Simulation summary

* β-silicon nitride (space group P63/m, hexagonal), interstitial Ta (Ta_i), spin-polarized, total moment 2 μB at charge state +3 and 3 μB at charge state +2: r2SCAN (remark: such values missed their lab check) relaxation energy (charge +3, from the geometry of charge +2) 0.44 eV, Huang Rhys factor (charge +3, from the geometry of charge +2) 4.9, effective phonon energy (charge +3, along the +3/+2 configuration coordinate) 71 meV, relaxation energy (charge +2, from the geometry of charge +3) 0.45 eV, Huang Rhys factor (charge +2, from the geometry of charge +3) 4.9, effective phonon energy (charge +2, along the +3/+2 configuration coordinate) 71 meV